Ga8InZn6 (R-3); r2SCAN; Zn 3d electron count per atom (filled states): 10; occupied Zn 3d band centre relative to E_F: -7.80 eV; In 5s electron count per atom (filled states): 1.4; occupied In 5s band centre relative to E_F: -4.18 eV; In 5p electron count per atom (filled states): 1.6; occupied In 5p band centre relative to E_F: -4.06 eV
In2CoO4 (Fd-3m); r2SCAN+U; K/G: 2.59; longitudinal wave velocity: 6.04 km s⁻¹; transverse sound velocity: 3.05 km s⁻¹; mean sound speed: 3.42 km s⁻¹; Debye temperature: 435 K; κ_min: 1.2 W/m·K
Co3O5B (Pbam); HSE06; calculated lowest direct bandgap: 2.86 eV
Y2Zr3Sn4 (P21/c); r2SCAN; avg. Bader charge (Y): 1.56 e; avg. Bader charge (Zr): 1.15 e; avg. Bader charge (Sn): -1.65 e
NiTe (R-3m); r2SCAN+rVV10; EFG tensor eigenvalue V_zz for Ni: 2.42 ×10²¹ V/m²; electric field gradient asymmetry η at the nickel nucleus: 0.00; magnitude of the Ni quadrupole coupling constant: 9.46 MHz; highest Ni NQR frequency: 4.73 MHz; EFG tensor eigenvalue V_zz for Te: -11.2 ×10²¹ V/m²; electric field gradient asymmetry η at the tellurium nucleus: 0.00
NiAu6Zn12 (R-3m); r2SCAN; EFG tensor eigenvalue V_zz for Ni: -1.18 ×10²¹ V/m²; electric field gradient asymmetry η at the nickel nucleus: 0.00; magnitude of the Ni quadrupole coupling constant: 4.62 MHz; highest Ni NQR frequency: 2.31 MHz
AlAu2Mg (P4/mmm); r2SCAN (remark: metallic, and in good metals electrons carry most of the heat); Wiedemann–Franz electronic thermal conductivity at 300 K: 73 W/m·K; K/G: 3.56; longitudinal wave velocity: 3.79 km s⁻¹; transverse sound velocity: 1.71 km s⁻¹; mean sound speed: 1.93 km s⁻¹; Debye temperature: 225 K; κ_min: 0.62 W/m·K
GaAu14Ag (Amm2); r2SCAN; V/N: 17.4 Å3/atom
CsAgB2F8 (R-3); r2SCAN; energy above the convex hull: 16 meV per atom; E_coh: 4.79 eV per atom; mass density: 3.63 g/cm^3
PdK2Br2Cl2 (Pmm2); r2SCAN+rVV10; hole effective mass along the a axis: 1.6 m_0; c-axis hole effective mass: 16 m_0; hole effective mass along the b axis: 24 m_0
ordered Mg1.5Zn1.5As2 (Cm); r2SCAN; energy above the convex hull: 69 meV per atom; E_coh: 2.56 eV per atom; mass density: 4.33 g/cm^3
V2Nb4C3As3 (C2/c); r2SCAN; net magnetization: 0.00 Bohr magnetons per atom
HfCr2RbO8 (C2/m); r2SCAN+U; mean atoms-in-molecules (AIM) basin volume for Rb: 27.3 Å³; mean atoms-in-molecules (AIM) basin volume for Cr: 7.6 Å³; mean atoms-in-molecules (AIM) basin volume for Hf: 10.1 Å³; mean atoms-in-molecules (AIM) basin volume for O: 18.0 Å³
CoSbTe (P2/m); r2SCAN; elastic constant C46: -4.4 GPa
PtCo3 (I4/mmm); r2SCAN; E_f: -0.07 eV per atom
Pd9TaSb2 (P4/mmm); r2SCAN; average interband ε₂ between 800 and 2500 nm: 37
Tl3VCl7 (Cm); HSE06; calculated lowest direct bandgap: 1.33 eV
CsF5 (P63/mmc); r2SCAN; avg. Bader charge (Cs): 0.97 e; avg. Bader charge (F): -0.19 e
TlRhF4 (C2/c); r2SCAN; EFG tensor eigenvalue V_zz for Tl: -5.84 ×10²¹ V/m²; electric field gradient asymmetry η at the thallium nucleus: 0.68; EFG tensor eigenvalue V_zz for Rh: -8.97 ×10²¹ V/m²; electric field gradient asymmetry η at the rhodium nucleus: 0.09
Rh4Fe3Mg (R-3m); r2SCAN; PDOS(E_F) of iron 3d orbitals per eV per atom of Fe: 0.49; PDOS(E_F) of rhodium 4d orbitals per eV per atom of Rh: 0.13
Cs6MgCl8 (Fm-3m); r2SCAN+rVV10; mean atoms-in-molecules (AIM) basin volume for Cs: 38.7 Å³; mean atoms-in-molecules (AIM) basin volume for Mg: 5.9 Å³; mean atoms-in-molecules (AIM) basin volume for Cl: 36.3 Å³
SrLaMg6 (Amm2); r2SCAN; La 5d electron count per atom (filled states): 3.3; occupied La 5d band centre relative to E_F: -1.08 eV; La 4f electron count per atom (filled states): 0.1; occupied La 4f band centre relative to E_F: -0.63 eV
Sr5BaTe6 (C2/m); r2SCAN+rVV10; elastic constant C11: 63.8 GPa; elastic constant C12: 18.0 GPa; elastic constant C13: 25.6 GPa; elastic constant C22: 63.9 GPa; elastic constant C23: 25.6 GPa; elastic constant C33: 56.1 GPa
ZnY2Si (P21/m); r2SCAN; plasma frequency: 2.71 eV; RMS Fermi velocity: 3.27 ×10⁵ m/s; ρλ: 23.2 ×10⁻¹⁶ Ω m²; lowest free-carrier plasma energy: 2.19 eV; ħω_p (max): 3.10 eV; ρλ product along the best axis: 18.1 ×10⁻¹⁶ Ω m²